Calculated properties

crystal, system, method, remark, "distance from the As atom to its nearest neighbour, F (charge -1) [Å]", displacement of the As atom from the lattice site (charge -1) [Å], "distance from the As atom to its nearest neighbour, F (charge -2) [Å]", displacement of the As atom from the lattice site (charge -2) [Å], "distance from the As atom to its nearest neighbour, F (charge -3) [Å]", displacement of the As atom from the lattice site (charge -3) [Å]
tetragonal magnesium difluoride, As-on-Mg substitution, HSE06, this charge state isn't settled, 2.11, 0.02, 1.97, 1.08, 1.97, 1.23